HSE06 predicts that a (11-20)-oriented surface of Mg2Pd3Sb [P-3m1] (film 4.5 angstroms in thickness) (remark: doubtful) has a work function of 4.0 eV. r2SCAN+D3(BJ)+SOC predicts that a 2D form of RhSbS3 [P2_1/m] (3-layer) has a theoretical band gap of 0.2 eV.